When amorphous Sb22Te40Se38 is calculated with r2SCAN+rVV10 (remark: a learned potential made the glass; this method failed its lab check; its conductivities tend to be low), the Allen-Feldman thermal conductivity at 600 K is 0.158 W m⁻¹ K⁻¹. We ran r2SCAN on amorphous Ta3N (remark: a learned potential made the glass; some cells are partly ordered; this method failed its lab check) and found that its thermal conductivity at 300 K is 4.17 W m⁻¹ K⁻¹, its electronic thermal conductivity at 300 K is 3.67 W m⁻¹ K⁻¹ and its κ_lat at T = 300 K is 0.50 W m⁻¹ K⁻¹. We ran r2SCAN+rVV10 on amorphous Si26.6Al14.3O27.8N31.3 (remark: a learned potential made the glass) and found that its harmonic c_V at 500 K is 0.976 J g⁻¹ K⁻¹ and its harmonic c_V at 600 K is 1.04 J g⁻¹ K⁻¹. When interstitial N (N_i) in amorphous GeO2 (mean across sites) is calculated with HSE06 (remark: this method missed its lab check; a learned potential made the glass; often inside a band), the vertical (Franck–Condon) 0 → -1 transition level above the VBM is 5.92 eV and the E_C − E_t, vertical transition 0 → -1 is -0.71 eV. We ran HSE06 on I on N's site in amorphous Si3N4 (mean over sites) (remark: this method missed its lab check in oxides; a learned potential made the glass; only 2 of 6 sites gave a value) and found that its vertical (Franck–Condon) +1 → +2 transition level above the VBM is 0.13 eV, its E_C − E_t, vertical transition +1 → +2 is 4.02 eV, its vertical (Franck–Condon) +1 → 0 transition level above the VBM is 2.66 eV and its E_C − E_t, vertical transition +1 → 0 is 1.48 eV. When amorphous Sn15.6Ge9.4W6.2O68.8 is calculated with r2SCAN+rVV10 (remark: a learned potential made the glass), the site-averaged Ge Born charge is 3.53 e, the site-averaged O Born charge is -1.88 e, the site-averaged Sn Born charge is 4.12 e and the site-averaged W Born charge is 5.10 e. We ran r2SCAN+rVV10 on amorphous Hf29.1Ta3.6O67.3 (remark: a learned potential made the glass; this method failed its lab check; its conductivities tend to be low) and found that its Allen-Feldman thermal conductivity at 100 K is 0.410 W m⁻¹ K⁻¹, its Allen-Feldman thermal conductivity at 150 K is 0.568 W m⁻¹ K⁻¹, its Allen-Feldman thermal conductivity at 200 K is 0.690 W m⁻¹ K⁻¹, its Allen-Feldman thermal conductivity at 250 K is 0.781 W m⁻¹ K⁻¹, its Allen-Feldman thermal conductivity at 400 K is 0.930 W m⁻¹ K⁻¹ and its Allen-Feldman thermal conductivity at 500 K is 0.976 W m⁻¹ K⁻¹. We ran r2SCAN+rVV10 on amorphous Zn15.7Mg11.8Sn9.6In6.5O56.4 (remark: a learned potential made the glass) and found that its ε_∞ is 3.98 and its zero-frequency dielectric constant is 13.1. We ran r2SCAN with HSE06's shift on amorphous Si18.8B12.8Zr3.9O64.5 (remark: a learned potential made the glass) and found that its computed E_g (Tauc) is 6.033 eV and its RI at 633 nm is 1.552. We ran r2SCAN on amorphous tungsten-tantalum-silicon-boron (50 at.% W, 5 at.% Ta, 8 at.% Si and 37 at.% B) (remark: a learned potential made the glass; not converged) and found that its Seebeck coefficient at 300 K is -3.3 uV/K. When amorphous Zr18.7Nb12.5O68.8 is calculated with r2SCAN+rVV10 (remark: a learned potential made the glass; this method failed its lab check; its conductivities tend to be low), the κ_AF(300 K) is 0.963 W m⁻¹ K⁻¹ and the thermal diffusivity coefficient at 300 K is 0.396 mm²/s. We ran r2SCAN on amorphous ZTO (Sn:Zn = 72:28) (remark: a learned potential made the glass) and found that its zero-frequency dielectric constant is 15.450. We ran r2SCAN+rVV10 on amorphous Al30Hf6.1Ta1.9O62 (remark: a learned potential made the glass) and found that its harmonic c_V at 100 K is 0.160 J g⁻¹ K⁻¹, its harmonic c_V at 150 K is 0.273 J g⁻¹ K⁻¹, its harmonic c_V at 200 K is 0.371 J g⁻¹ K⁻¹, its harmonic c_V at 250 K is 0.452 J g⁻¹ K⁻¹, its harmonic c_V at 300 K is 0.515 J g⁻¹ K⁻¹ and its harmonic c_V at 400 K is 0.600 J g⁻¹ K⁻¹. We ran HSE06 on Fe replacing Si (Fe_Si) in amorphous Si4N2O5 (remark: this method missed its lab check in oxides; a learned potential made the glass; HSE06 spreads holes too much in silica) and found that its std. dev. over sites, vertical level vs. VBM, 0 → -1 is 0.49 eV and its std. dev. over sites, vertical level vs. VBM, -2 → -1 is 1.02 eV. We ran r2SCAN+rVV10 on amorphous Si36.9Sr1.9O31.8N29.3 (remark: a learned potential made the glass) and found that its site-averaged N Born charge is -2.20 e, its site-averaged O Born charge is -1.85 e, its site-averaged Si Born charge is 3.20 e and its site-averaged Sr Born charge is 2.51 e. We ran r2SCAN+rVV10 on amorphous Sn16.4Ga7.7In7.7W3.1O65.2 (remark: a learned potential made the glass; this method failed its lab check; its conductivities tend to be low) and found that its Allen-Feldman thermal conductivity at 600 K is 0.900 W m⁻¹ K⁻¹. We ran r2SCAN+rVV10 on amorphous arsenic-antimony-tellurium (32 at.% As, 31 at.% Sb and 37 at.% Te) (remark: a learned potential made the glass) and found that its harmonic c_V at 100 K is 0.181 J g⁻¹ K⁻¹, its harmonic c_V at 150 K is 0.204 J g⁻¹ K⁻¹, its harmonic c_V at 200 K is 0.214 J g⁻¹ K⁻¹, its harmonic c_V at 250 K is 0.219 J g⁻¹ K⁻¹, its harmonic c_V at 300 K is 0.222 J g⁻¹ K⁻¹ and its harmonic c_V at 400 K is 0.225 J g⁻¹ K⁻¹. We ran r2SCAN+rVV10 on amorphous Zr0.65Ta0.29Hf0.06O2.15 (remark: a learned potential made the glass; this method failed its lab check; its conductivities tend to be low) and found that its κ_AF(300 K) is 0.904 W m⁻¹ K⁻¹ and its thermal diffusivity coefficient at 300 K is 0.367 mm²/s. We ran r2SCAN with HSE06's shift on amorphous As34Ge29S37 (remark: a learned potential made the glass) and found that its RI at 1550 nm is 2.913. We ran r2SCAN+rVV10 on amorphous Hf10.6Ti9.2Zr9.2Y5.1O65.8 (remark: a learned potential made the glass) and found that its harmonic c_V at 500 K is 0.474 J g⁻¹ K⁻¹ and its harmonic c_V at 600 K is 0.490 J g⁻¹ K⁻¹. When amorphous Si54Al25B14Ti7 oxide is calculated with r2SCAN+rVV10 (remark: a learned potential made the glass; this method failed its lab check; its conductivities tend to be low), the Allen-Feldman thermal conductivity at 600 K is 1.03 W m⁻¹ K⁻¹. When amorphous germanium-tellurium (46 at.% Ge and 54 at.% Te) is calculated with r2SCAN with HSE06's shift (remark: a learned potential made the glass), the RI at 1550 nm is 4.768. We ran r2SCAN+rVV10 on amorphous Al22.6Si8.4La7.3O61.7 (remark: a learned potential made the glass; this method failed its lab check; its conductivities tend to be low) and found that its Allen-Feldman thermal conductivity at 100 K is 0.419 W m⁻¹ K⁻¹, its Allen-Feldman thermal conductivity at 150 K is 0.607 W m⁻¹ K⁻¹, its Allen-Feldman thermal conductivity at 200 K is 0.744 W m⁻¹ K⁻¹, its Allen-Feldman thermal conductivity at 250 K is 0.842 W m⁻¹ K⁻¹, its Allen-Feldman thermal conductivity at 400 K is 1.01 W m⁻¹ K⁻¹ and its Allen-Feldman thermal conductivity at 500 K is 1.06 W m⁻¹ K⁻¹. We ran r2SCAN+rVV10 on amorphous SiC0.544N0.211 (ρ = 2.736 g/cm³) (remark: a learned potential made the glass) and found that its Young's modulus of elasticity is 229.656 GPa, its bond length averaged over all bonds is 1.966 Å, its E_form is -0.045 eV/atom and its P is -5.075 GPa.